According to GGA-PBEsol, Ni₂SrSi₂ [No. 139] (under biaxial strain of -2.4% in the (001) plane) has a lowest optical phonon frequency at Γ (imaginary shown as negative) of 143.0 cm^-1.
At the SevenNet-0 (machine-learned potential) level, Cu₂SrSe₂ [No. 164] shows a lowest optical phonon frequency at Γ (imaginary shown as negative) of 34.60 cm^-1.
At the GGA-PBEsol level, In₂Ba₃O₆ [No. 139] (under uniaxial strain of +2% in the [110] direction) shows a lowest optical phonon frequency at Γ (imaginary shown as negative) of 47.41 cm^-1, a mean clamped-ion dielectric constant of 4.860 and a directionally averaged long-wavelength refractive index of 2.204.
At the HSE12 level, RhBa₂ [No. 186] shows a lowest optical phonon frequency at Γ (imaginary shown as negative) of 10.67 cm^-1.
At the rVV10 level, NbS₂ (niobium disulphide) [No. 166] (under biaxial strain of -1% in the (0001) plane) shows a lowest optical phonon frequency at Γ (imaginary shown as negative) of 207.7 cm^-1.
At the r²SCAN level, Zn₃Cd₂S₂Se₃ [No. 160] (under biaxial strain of +1% in the (112̄0) plane) shows a lowest optical phonon frequency at Γ (imaginary shown as negative) of 30.17 cm^-1.
At the PET-OMat-S (machine-learned potential) level, AlGaIn₃N₅ [No. 160] (under biaxial strain of +3% in the (101̄0) plane) shows a lowest optical phonon frequency at Γ (imaginary shown as negative) of 60.12 cm^-1.
At the r²SCAN level, MgV₂O₆ (magnesium metavanadate) [No. 12] (ε_biax = -2.4% in the (010) plane, all other strains zero) shows a lowest optical phonon frequency at Γ (imaginary shown as negative) of 123.0 cm^-1.
According to GGA-PBEsol, W₂TaCN₂ [No. 8] has a lowest optical phonon frequency at Γ (imaginary shown as negative) of 166.5 cm^-1, a λ_e-ph of 0.442 and an electron mean free path at 300 K of 7.398 nm.
According to PET-OMAD-S+D3(BJ) (machine-learned potential), Li2MgTiSe4 [P2/m] has a lowest optical phonon frequency at Γ (imaginary shown as negative) of 64.59 cm^-1.
According to GGA-PBEsol, MgCu4Al [F-43m] has a lowest optical phonon frequency at Γ (imaginary shown as negative) of 76.03 cm^-1.
According to r²SCAN, Hg₃S₂Te [No. 44] has a lowest optical phonon frequency at Γ (imaginary shown as negative) of 17.55 cm^-1.